PET-OMat-S (machine-learned potential) run on GeSi2 (C2/m) finished: volume = 21 Å^3/atom
GGA-PBEsol run on TaNbSb2 (P1) finished: lattice constant a = 6.597 Å, lattice parameter b = 7.375 Å, lattice parameter c = 8.275 Å
GGA-PBEsol run on beta-MnO2 (P42/mnm, No. 136), point defect Vac_O^{×}, 24-atom supercell finished: density of states within about 0.4 eV of the Fermi energy = 0.329 states/eV per atom, spin polarization around the Fermi energy = -4.29 %, cell spin magnetic moment = 0.172 Bohr magnetons, maximum local spin moment = 2.987 Bohr magnetons
PET-OMat-S (machine-learned potential) run on NbCo6Ge6 (P6/mmm, No. 191) finished: volume = 13 Å^3/atom
LDA run on HfTiO4 (Pc), (010) surface, 14.8 Å film finished: calculated band gap = 2.9 eV; vs measured: HfTiO4 (orthorhombic, Pbcn): optical gap 3.42 eV (film, as deposited, indirect allowed transition, XPS Hf:Ti 0.48:0.52, optical absorption)
GGA-PBEsol run on BaMn2P2 (I4/mmm, No. 139), point defect Se_P, 1 of 10 replaced finished: density of states within about 0.4 eV of the Fermi energy = 0.730 states/eV per atom, spin polarization around the Fermi energy = -30.26 %, cell spin magnetic moment = 13.59 Bohr magnetons, maximum local spin moment = 1.367 Bohr magnetons
r²SCAN run on W3MoSe8 (Imm2), neutral Se vacancy (site 2 of 4), 24-atom cell, from the pure elements (remark: doubtful: it includes the strain energy of another functional's geometry) finished: E_f = 3.4 eV
r²SCAN+D3(BJ)-ATM run on NbSiC2 (P3m1), Sc substituting for Nb (site 2 of 2), 1 in 8 finished: density of states within about 0.4 eV of the Fermi energy = 0.296 states/eV per atom
GGA-PBE run on Ga3As2Sb (I-4m2, No. 119), (100)-oriented surface, slab thickness = 6.3 Å (remark: doubtful: the gap is so narrow that the bands may be crossed or inverted) finished: calculated band gap = 0.1 eV
MACE-MPA-0 (machine-learned potential) run on TiRu2NbO8 (Cmmm, No. 65), point defect Vac_O^{×} (next to 1 Nb, 1 Ru and 1 Ti), vs. pure elements, 24 atoms/cell finished: E_f = 3.5 eV
GGA-PBEsol run on AlPO4 (P21), (001) surface, 4.5 Å film finished: ionization energy = 8.3 eV
PET-MAD-S 1.6 (machine-learned potential) run on TiCu (P-6m2, No. 187), (11-20)-oriented surface, slab thickness = 5.4 Å finished: E_surf = 1.7 J/m^2
GGA-PBEsol run on Ta2NbN3 (Cm, No. 8), point defect C_N (next to 1 Nb and 5 Ta), C doping level: 16.7% finished: lattice constant a = 7.659 Å, lattice parameter b = 2.944 Å, lattice parameter c = 5.840 Å, average nearest-neighbor distance at the 6-coordinate dopant site = 2.219 Å, ΔV/V (per-atom volumes) = 0.797 %
GGA-PBE run on Mo6C5 (C2/m) finished: density of states within about 0.4 eV of the Fermi energy = 0.600 states/eV per atom
GGA-PBE run on ZrGeO4 (Cmmm, No. 65), (010)-oriented surface, slab thickness = 16.9 Å finished: electron affinity χ = 6.1 eV
GGA-PBEsol run on In4GaAlN6 (P3m1, No. 156), point defect O_N (site 4 of 6), 1 of 18 replaced (remark: doubtful) finished: ΔE_sub = -2.3 eV
GGA-PBEsol run on TiSi6C7 (R3m, No. 160), point defect Al_Si (site 6 of 6), Al doping level: 16.7% finished: lattice constant a = 3.110 Å, lattice parameter c = 54.86 Å, average nearest-neighbor distance at the 4-coordinate dopant site = 2.003 Å, ΔV/V (per-atom volumes) = 2.335 %
LDA run on Ti4C3N (R-3m, No. 166), point defect Vac_C^{×} (site 2 of 2), 32-atom supercell finished: density of states within about 0.4 eV of the Fermi energy = 0.282 states/eV per atom
vdW-DF-C09 run on YScInN3 (Imm2, No. 44), point defect Ti_In, 1 of 9 replaced (remark: doubtful: it includes the strain energy of another functional's geometry) finished: ΔE_sub = -3.5 eV
r²SCAN run on Pb5S3Se2 (R-3m), (11-20) surface, 4.2 Å film finished: electron affinity χ = 3.0 eV
AM05 run on Cs4RbCa2As3 (I4/mmm, No. 139) finished: volume = 38 Å^3/atom
GGA-PBEsol run on Mg3CdCu8 (P-4m2, No. 115), point defect Vac_Cu^{×} (site 1 of 2), vs. pure elements, 24 atoms/cell finished: E_f = 1.1 eV
GGA-PBE run on In2Ga3AlN6 (Pm, No. 6), point defect Al_Ga^{×} (site 3 of 3), vs. pure elements, 24 atoms/cell finished: E_f = -1.7 eV
LAK run on ZrTiGeSi3 (C2) finished: density of states within about 0.4 eV of the Fermi energy = 0.319 states/eV per atom
GGA-PBE run on beta-Ga2O3 (C2/m), N substituting for O (site 1 of 3), 1 in 18 finished: cell spin magnetic moment = 1 Bohr magnetons, maximum local spin moment = 0.590 Bohr magnetons
MS2 run on AlIn2GaO6 (R3, No. 146) (remark: doubtful: it includes the strain energy of another functional's geometry) finished: mixing enthalpy with respect to R3 In3GaO6 and R3 Al3GaO6 = 44.77 meV per atom
GGA-PBE run on LiFe6Ge4 (R-3m), (0001) surface, 12.7 Å film (remark: not the ground state) finished: D(EF) = 0.715 states/eV per atom, spin polarization around the Fermi energy = -66.28 %, maximum local spin moment = 1.924 Bohr magnetons
PBE+D3(BJ) run on CuAl2 (I4/mmm), Ni substituting for Cu, 1 in 9 finished: density of states within about 0.4 eV of the Fermi energy = 0.351 states/eV per atom
SevenNet-l3i5 (machine-learned potential) run on PbTi3O8 (Cmmm, No. 65), point defect Vac_Ti^{×} (site 1 of 2), vs. pure elements, 24 atoms/cell finished: E_f = 14.1 eV
PET-OMat-S (machine-learned potential) run on Ga3PAs2 (Imm2, No. 44), (100)-oriented surface, slab thickness = 5.9 Å finished: E_surf = 0.6 J/m^2
GGA-PBEsol run on Ga2Al2AsSb3 (Pm, No. 6) finished: volume = 27 Å^3/atom
GGA-PBEsol run on Mo (Im-3m), (001) surface, 12.6 Å film finished: density of states within about 0.2 eV of the Fermi energy = 0.865 states/eV per atom